Computed values

r2SCAN+rVV10 gives Au8Sb6Se17 (P-1, no. 2) (non-spin-polarized) a mass density of 7.22 g/cc and an energy of cohesion of 3.15 eV/atom.

r2SCAN gives Al2Ge2O7 (P-1, no. 2) a bulk modulus of 236 GPa.

r2SCAN predicts that Ba2Sr2BeO5 (C2/m, no. 12) has a computed minimum vertical gap between the valence and conduction bands of 3.33 eV.

r2SCAN+U gives Cs2KNiF6 (I4/mmm) a V/N of 17.8 A^3/atom.

r2SCAN gives NbPt3Si (Cmcm) a largest atomic magnetic moment of 0.31 Bohr magnetons, a spontaneous magnetization of 0.00 T, an absolute DOS spin polarization at EF of 0.00 % and an energy advantage of parallel spin alignment over the best alternative arrangement of -6 meV per magnetic atom.

a test of r2SCAN's magnetic order (no splitting calculated) gives Ba3Ir2O9 (R-3c, no. 167) (remark: not an altermagnet) a mean altermagnetic spin-splitting energy calculated with the HSE06 hybrid functional of 0.000 eV.

r2SCAN predicts that Co8Sn (I4/mmm, no. 139) has a computed band gap of 0.00 eV.

PBEsol+DMFT at 600 K with a fixed double counting gives FePd5Si3 (Amm2, no. 38) (double counting: fixed, bands: pbesol, kelvin: 600) a magnetic-ion contribution to the states at the poorer edge of the DMFT gap (0 if there is no gap or a wide band sets it) of 0.00 %.

r2SCAN gives Ba8Cu3Nb5O24 (Amm2, no. 38) a ΔHf of -2.76 eV/atom.

r2SCAN+rVV10 gives Sr3PbSe4 (Pm-3m, no. 221) a V/N of 30.0 A^3/atom.

r2SCAN gives NiPd6InTe (P4/mmm, no. 123) a bulk modulus of 144 GPa.

r2SCAN predicts that Cd3IrO6 (Ia-3, no. 206) has a ΔHf of -1.03 eV/atom.

r2SCAN+rVV10 predicts that In4Bi3Sb (P-43m, no. 215) has a V/N of 37.0 A^3/atom.

r2SCAN predicts that Mg2ZrAu (P-3m1, no. 164) has a V/N of 20.9 A^3/atom.

diffusion Monte Carlo on cohesion (with LDA's fixed nodes, against r2SCAN+rVV10) gives aluminum oxyiodide (AlOI) (Pca21, no. 29) a diffusion Monte Carlo correction to the cohesive energy of -0.07 eV/atom.

r2SCAN predicts that the CsTi3Bi3 (011) surface (Immm, no. 71) has a surface energy of 0.25 J/m2.

r2SCAN+rVV10 predicts that Sc2Ge2SeF13 (P-1) has a net magnetic moment μ of 0.00 Bohr magnetons per atom.

r2SCAN gives MgPtSn2 (Cmcm) a V/N of 21.4 A^3/atom.

r2SCAN+rVV10 gives In2SbSe5 (P3m1, no. 156) a ΔHf of -0.48 eV/atom.

r2SCAN gives In4C (P21/m, no. 11) a ΔHf of 0.01 eV/atom.

r2SCAN gives BiRuO4 (P21, no. 4) a stabilization energy of the best altermagnetic state over the best non-altermagnetic state of -3.3 meV per magnetic atom.

r2SCAN predicts that the ScPtZn2 (011) surface (Pmmn, no. 59) has a work function Φ of 3.55 eV.

r2SCAN predicts that La3Y2Si5 (Amm2, no. 38) has a mass density of 5.01 g/cc, a formation energy ΔEcp relative to the most competing phases of 8 meV atom⁻¹, an energy of cohesion of 5.17 eV/atom and a DOS at the Fermi level of 0.59 per eV per atom.

PBEsol gives Ni3Pd5Te (C2/m) a mass density of 10.86 g/cc and a DOS at the Fermi level of 1.03 per eV per atom.